HfNbS4 [P2/m] by PBE+D3(BJ) => wavenumber of the lowest-lying optical phonon at the Brillouin zone centre (negative if imaginary) 90.89 cm^-1
AgAsBiI [P3m1] by PET-OMat-S (machine-learned potential) => enthalpy of formation -0.1 eV/atom
2H-Te2W, 2D sheet, 3-layer slab by rev-vdW-DF2 (remark: doubtful) => mean spacing of neighbouring layers 7.045 Å
Ga4PSb3 [P-43m] by DFT-LDA => DOS within ~0.4 eV of EF 0.048 states/eV per atom
Al3As2Sb [P3m1], Ge substituting for Sb (Ge_Sb), 1 of 4 replaced by GGA-PBEsol => lattice constant a 4.081 Å, c 10.17 Å, average of the 4 shortest interatomic distances from the doping site 2.450 Å, volume change per atom -2.164 %
RuCuAl4 [R-3m] by GGA-PBEsol (remark: without LO-TO splitting) => maximum zone-center phonon frequency (no LO-TO splitting) 316 cm^-1
FeB [Pnma] by LDA (VWN) => net magnetization 0.5 μB/atom; vs measured: saturation moment per atom = 0.56 μB (FeB type, bulk magnetic measurements)
O2Si, (001) thin film, thickness ≈ 8 Å, Ge substituted for the outermost Si by GGA-PBE => calculated energy band gap 1.1 eV
PdNi4 [C2/m] by SevenNet-0 (machine-learned potential) => compression modulus 216 GPa
antiperovskite Ca3SnO [Pm-3m] by PBEsol+D3 => compression modulus 64 GPa
Li2GaAlO4 [C2/m], neutral Al vacancy, 32-atom cell by DFT-LDA => total spin magnetic moment of the cell 3 Bohr magnetons, largest single-site spin moment (m_max) 0.350 Bohr magnetons
GeSi4Sn3 [Pm] by GGA-PBE => enthalpy of mixing ΔH_mix from the R-3m end members SiSn and SiGe 27.14 meV per atom